DFT results

Calculations on a 2D sheet of orthorhombic hafnium nitride bromide (Pmmn, #59) (2L) with CHGNet 0.3.0+D3(BJ) (machine-learned potential) yield a cleavage energy of 0.19 J/m².
With PBE+D3(BJ), we obtain for a 2D sheet of monoclinic BiSbSeTe2 (C2/m, #12) (2L) a cleavage energy of 0.44 J/m².
Calculations on a 2D sheet of monoclinic NbW2S5Se (Cm, #8) (2L) with PBE+D3(BJ) yield a cleavage energy of 0.63 J/m².
With r2SCAN+D3(BJ), we obtain for a 2D sheet of rhombohedral Cd2I3Cl (R-3m, #166) (layer number N = 1) a cleavage energy of 0.17 J/m².
With LDA, we obtain for a 2D sheet of hexagonal MoSeTe (P63mc, #186) (layer number N = 1) a cleavage energy of 0.26 J/m².
Calculations on a 2D sheet of orthorhombic WMoO6 (Pmn21, #31) (2L) with r2SCAN+rVV10 yield a cleavage energy of 0.45 J/m².
Calculations on a 2D sheet of rhombohedral BiSbTe3 (R3m, #160) (3L) with MACE-MPA-0+D3(BJ) (machine-learned potential) yield a cleavage energy of 0.50 J/m².
With PBE+D3(BJ), we obtain for a sheet of Sb2Se3 (Pnma) (2 layers) a cleavage energy of 0.55 J/m².
Calculations on a 2D sheet of monoclinic In6Se5S (Cm, #8) (2L) with PBE+D3(BJ) yield a cleavage energy of 0.32 J/m².
With PBE+D3(BJ), we obtain for a 2D sheet of tetragonal CuSnO2 (P4mm, #99) (layer number N = 1) (remark: doubtful) a cleavage energy of 0.38 J/m².
Calculations on a 2D sheet of trigonal WSSe (P-3m1, #164) (2L) with MACE-MPA-0+D3(BJ) (machine-learned potential) yield a cleavage energy of 0.47 J/m².
With rev-vdW-DF2, we obtain for a 2D sheet of tetragonal PbSnO2 (P4mm, #99) (2L) a cleavage energy of 0.56 J/m².
Calculations on a 2D sheet of monoclinic CuTe2Cl (P21/c, #14) (3L) with PBE+D3(BJ) yield a cleavage energy of 0.46 J/m².
With PBE+D3(BJ), we obtain for a 2D sheet of beta-indium monoselenide (3L) a cleavage energy of 0.30 J/m².
Calculations on a 2D sheet of monoclinic ZrSn2S6 (C2/m, #12) (layer number N = 1) with PET-OMat-S+D3(BJ) (machine-learned potential) yield a cleavage energy of 0.33 J/m².
Calculations on a 2D sheet of rhombohedral Sb2SeTe2 (R3m, #160) (3L) with PBE+D3(BJ) yield a cleavage energy of 0.52 J/m².